Calculated properties

Ru₁₀CuRh₅Pt₄ (space group Cm, No. 8) (intermediate pair configuration) was studied in HSE06 hybrid DFT, where its density of states within about 0.4 eV of the Fermi energy equals 0.850 states/eV per atom.
The neutral H interstitial in Pt₅AlSn (space group P4/mmm, No. 123) (28-site supercell, all Δμ = 0 relative to the elemental phases) was studied in r2SCAN meta-GGA, where its E_form equals 0.01 eV.
The (100) surface of Ru₃Al₂B₂ (space group Cmmm, No. 65) (7.6 Å thick layer) was studied in PBEsol+DMFT, where its largest lasting magnetic moment of any d shell in the paramagnetic regime equals 0.305 μ_B, its maximum instantaneous local moment of a d shell equals 1.501 μ_B and its effective mass enhancement equals 1.236.
Substitutional Si on the C site (next to 4 Hf and 2 Nb) in Hf₃NbC₄ (space group Cmmm, No. 65) (sublattice concentration 1/16) was studied in HSE06 hybrid DFT, where its density of states within about 0.4 eV of the Fermi energy equals 0.186 states/eV per atom.
Ga4Ge4TeS3 (space group Pm) was studied in TASK, where its effective mass of electrons equals 0.21 m₀.
Within DFT (PBEsol), a neutral Rh monovacancy in RhCo₅Pt₂ (space group I4/mmm, No. 139) (32-site supercell, all Δμ = 0 relative to the elemental phases) is found to have an E_form of 1.82 eV.
The neutral Li interstitial in InAl₂NP₂ (space group I4̄m2, No. 119) (cell size N_atoms = 30) was studied in HLE17, where its calculated widest DOS gap near the Fermi level EF equals 0.681 eV and its calculated energy separation between the highest filled and lowest empty states equals 0.000 eV.
Within HSE06 hybrid DFT, Rb₃K₃Pd₃SiC₅ (space group P3, No. 143) (distant pair) is found to have a calculated widest DOS gap near the Fermi level EF of 1.597 eV, a calculated energy separation between the highest filled and lowest empty states of 1.597 eV and a binding energy Eb of the defect pair (negative for attraction) of -0.502 eV.
Within MACE-MPA-0 (machine-learned potential), Ti₇Co₆ (space group R3̄m, No. 166) is found to have a G_VRH of 54.32 GPa, a modulus of elasticity (Hill average) of 145.3 GPa, a C11 of 249.5 GPa, a C12 of 99.85 GPa, a C13 of 107.1 GPa and a C33 of 219.0 GPa.
The (112̄0) surface of RhPd (space group P3m1, No. 156) (5.4 Å thick layer) was studied in r²SCAN+SOC (remark: doubtful: it includes the strain energy of another functional's geometry), where its surface energy γ equals 2.17 J/m^2.
Within HSE12s, a neutral Al monovacancy (site 3 of 3) in Rh₄PtAl₅ (space group P4/mmm, No. 123) (cell size N_atoms = 40) is found to have a density of states within about 0.4 eV of the Fermi energy of 0.228 states/eV per atom.
Within r2SCAN meta-GGA, Ag₃La₂GaO₆ (space group C2/m, No. 12) is found to have a V/N of 16.6 Å3/atom.
A neutral Sb monovacancy (next to 3 Ga and 1 In) in In₂Ga₃PSb₄ (space group Cm, No. 8) (30-site supercell, all Δμ = 0 relative to the elemental phases) was studied in r2SCAN meta-GGA (remark: doubtful), where its E_form equals 2.53 eV.
The (112̄0) surface of AgAuPdSn (space group P3m1, No. 156) (6.2 Å thick layer) was studied in HSE03, where its density of states within about 0.2 eV of the Fermi energy equals 0.323 states/eV per atom.
Within r2SCAN meta-GGA, substitutional Ru on the Mg site in wurtzite MgTe (sublattice concentration 1/18) is found to have a total spin magnetic moment of the cell of 2 μ_B and a largest single-site spin moment (m_max) of 1.435 μ_B.
Within DFT-LDA, B substituting for C in CdCN2 (space group R-3m) (1 in 16) (remark: doubtful: it includes the strain energy of another functional's geometry) is found to have a substitutional energy of -0.22 eV.
The (101̄0) surface of LaRuIn (space group P6̄2m, No. 189) (19.3 Å thick layer) was studied in HSE06 hybrid DFT, where its density of states within about 0.2 eV of the Fermi energy equals 0.477 states/eV per atom.
Mo₃WPt₈ (space group Immm, No. 71) was studied in EAM (force field), where its bulk modulus equals 205 GPa.
The (110) surface of Ba2CdTeO6 (space group Fm-3m) (11.8 Å film) was studied in DFT (PBEsol), where its electron affinity (EA) equals 4.92 eV.
Within PET-OMat-S (machine-learned potential), Rb₂AgCoCl₆ (space group P3̄m1, No. 164) is found to have a frequency of the lowest Γ-point optical mode (negative values denote imaginary frequencies) of 28.45 cm-1.
Within DFT (PBEsol), Hf₂ZnC (space group R3̄m, No. 166) is found to have an E_form of -0.61 eV/atom.
Within DFT (PBEsol), Hf₄Zr₂VSb₂ (space group Amm2, No. 38) is found to have a bulk modulus of 119 GPa.
The (010) surface of MgRhSi₂ (space group Cmcm, No. 63) (17.9 Å thick layer) was studied in DFT-LDA, where its density of states within about 0.2 eV of the Fermi energy equals 0.250 states/eV per atom.
MnPt₆Ni₅ (space group P2/m, No. 10) was studied in DFT (PBEsol), where its magnetization M equals 0.56 μ_B/atom.
The (010) surface of SrFeO₂Cl (space group C2/m, No. 12) (7.8 Å thick layer) was studied in HSE06 hybrid DFT (remark: not the ground state), where its magnetization M equals 1.00 μ_B/atom.
Within r2SCAN meta-GGA, V7PbAl4C4 (space group P-6m2) (middle pair) is found to have a density of states within about 0.4 eV of the Fermi energy of 0.587 states/eV per atom.
Tl2VCl6 (space group Fm-3m) was studied in optB86b-vdW+U, where its magnetization M equals 0.11 μ_B/atom.
The (100) surface of Y₄Al₂O (space group I4/mmm, No. 139) (11.4 Å thick layer) was studied in HSE06 hybrid DFT (remark: doubtful: it includes the strain energy of another functional's geometry), where its surface energy γ equals 1.19 J/m^2.
MoNiB₂ (space group P2₁/m, No. 11) was studied in r2SCAN meta-GGA, where its V/N equals 9.2 Å3/atom.
Within mBEEF, Y substituting for Nb in B-Nb2O5 (space group C2/c) (25% Y) is found to have a total spin magnetic moment of the cell of 2 μ_B and a largest single-site spin moment (m_max) of 0.751 μ_B.
Within r2SCAN meta-GGA, a neutral Y-on-Pt antisite in YRhPt₂ (space group P4/mmm, No. 123) (cell size N_atoms = 32) is found to have a density of states within about 0.4 eV of the Fermi energy of 0.701 states/eV per atom.
Within SevenNet-l3i5 (machine-learned potential), the (112̄0) surface of MgLaNi₂Si₂ (space group P3̄m1, No. 164) (8.2 Å thick layer) is found to have a surface energy γ of 1.11 J/m^2.